We ran DFT (r2SCAN) on LiSbS2 (R-3) and found that its volume is 22.2 Å³/atom. When Pb₂BiOF₅ (Imm2) is calculated with DFT-PBEsol, the volume is 16.6 Å³/atom. When PbCr2Se4 (P2/m) is calculated with DFT (r2SCAN), the formation energy is -0.74 eV/atom. We ran PBEsol with the coupling to phonons on HfReTc (Imma) and found that its Sommerfeld coefficient γ is 17.31 mJ/(mol K²). We ran DFT (r2SCAN) on NaLaZrO₄ (Pnma) and found that its static dielectric constant is 22.1. We ran DFT-PBE on KPd3ZnS2 (R-3m) and found that its volume is 24.1 Å³/atom. When Nd₃LuN₃ (Pm3̄m) is calculated with a learned potential, quasi-harmonic to first order, on a structure that the potential relaxed and DFT didn't, the mean linear thermal expansion at 300 K by a learned potential is 8.8 10⁻⁶/K, the mean linear thermal expansion from 300 to 1000 K by a learned potential is 9.6 10⁻⁶/K, the mean Grüneisen parameter at 300 K by a learned potential is 1.56, the thermal pressure coefficient at 300 K by a learned potential is 3.27 MPa/K, the thermal expansion along a at 300 K by a learned potential is 8.8 10⁻⁶/K and the thermal expansion along b at 300 K by a learned potential is 8.8 10⁻⁶/K. When CaHgO2 (R-3m) (temperature: 300, bands: hse06, doping: 19) is calculated with Boltzmann transport at a constant relaxation time (r²SCAN's bands fitted to HSE06's, with spin-orbit coupling), the Seebeck coefficient with 10¹⁹ electrons per cm³ at 300 K from the bands alone is -400 μV/K, the conductivity mass with 10¹⁹ electrons per cm³ at 300 K is 0.69 mₑ, the complexity factor with 10¹⁹ electrons per cm³ at 300 K is 5.8, the peak power factor with electrons at 300 K for 10 fs is 19.5 μW/(cm K²), the peak power factor with electrons at 300 K for 10 fs along the best axis is 27.1 μW/(cm K²) and the ratio of the best axis's peak power factor with electrons at 300 K to the worst axis's at that doping is 6.5. We ran DFT (r2SCAN) on Cs₂Rb₂HgO₂ (P3m1) and found that its volume is 32.2 Å³/atom. We ran isotropic Eliashberg theory in PBEsol on ZrBeB (P6₃/mmc) and found that its superconducting temperature by isotropic Eliashberg theory is 0.7 K. We ran DFT-PBEsol on LiNiSn (R3̄m) and found that its formation energy is -0.24 eV/atom. When KNaTlPO₄ (P2₁/m) is calculated with DFT (r2SCAN), the formation energy is -2.14 eV/atom. When Mg2ScNbO6 (R3) is calculated with DFT (r2SCAN), the density is 4.29 g/cm³, the energy above competing phases is 20 meV/atom and the cohesive energy is 6.28 eV/atom. We ran DFT (r2SCAN) on lithium fluorosulfonate (C2/m) and found that its electronic permittivity is 2.12. We ran DFT (r2SCAN) on lithium metathioborate (I4̄2d) and found that its density is 2.30 g/cm³ and its cohesive energy is 4.34 eV/atom. When MgAl₂Te₂Se₂ (R3̄m) is calculated with r²SCAN+rVV10, the mean electron effective mass is 0.35 m_e. When Cs2H(SH) (I4/m) is calculated with r²SCAN+rVV10, the density is 3.83 g/cm³, the energy above competing phases is 75 meV/atom and the cohesive energy is 2.55 eV/atom. We ran anisotropic Eliashberg theory in PBEsol on Cu2As (P4/nmm) and found that its superconducting temperature by anisotropic Eliashberg theory is 0.3 K. We ran DFT (r2SCAN) on HfOCl₂ (Immm) and found that its electronic permittivity by r2SCAN is 3.68. We ran r²SCAN, static, by perturbation theory on LiCdBO3 (P-6) and found that its powder-averaged static d is 2.20 pm/V and its largest static d for like polarisations is 3.19 pm/V. We ran the Wannier-Mott model (on r²SCAN's masses and permittivity) on MoSeS (P-6m2) and found that its radius of the exciton by the Wannier-Mott model is 12.8 Å and its binding energy of the exciton by the Wannier-Mott model is 0.049 eV. We ran DFT (r2SCAN) on Th₂CO₂ (P3̄m1) and found that its calculated least direct gap is 1.60 eV. When RaSrHf₂O₆ (Cmmm) is calculated with DFT (r2SCAN), the electronic permittivity is 4.25, the lowest optical vibration at Γ is 44 cm⁻¹, the highest vibration at Γ, with the longitudinal shift is 820 cm⁻¹ and the mean frequency of the polar vibrations is 134 cm⁻¹. When La₄Bi₂O₆(SO₄)Se₂ (P1) is calculated with DFT (r2SCAN), the density is 6.25 g/cm³ and the cohesive energy is 5.49 eV/atom. When CsScCl₃ (P6₃/mmc) is calculated with r²SCAN+rVV10, the size of the spin polarisation at Fermi level is 45 %. We ran r²SCAN+rVV10 on anti-K2NiF4-type K₄OBr₂ (remark: without LO-TO splitting) and found that its highest zone-center phonon frequency is 301 cm-1. When mercuric fluoride (P6₃mc) is calculated with r²SCAN+D4, the density is 9.36 g/cm³ and the energy above competing phases is 51 meV/atom. We ran DFT (r2SCAN) on RaTa₂N₄ (Amm2) and found that its net magnetic moment is 0.00 μB/atom. When Zr₃Nb₂Ga₃B (P6₃/mcm) is calculated with a learned potential, at 300 K with vibrations, on a structure that the potential relaxed and DFT didn't, the volume at 300 K with vibrations by a learned potential is 17.10 Å³ per atom. We ran DFT (r2SCAN) on SrSn₂As₂ (R3̄m) and found that its plasmonic quality −ε1/ε2 at 532 nm is 0.00, its reflectance at 532 nm is 46 %, its transmittance of daylight through a film 10 nm thick is 25 % and its contrast of the reflectance between polarisations at 532 nm is 8 points. We ran DFT-PBEsol on AuCu3-type LaBi₃ and found that its density is 10.57 g/cm³ and its states at Fermi level is 0.57 per eV per atom. When SrPt3Be2 (P6/mmm) is calculated with isotropic Eliashberg theory in PBEsol, the superconducting temperature by isotropic Eliashberg theory is 0.0 K.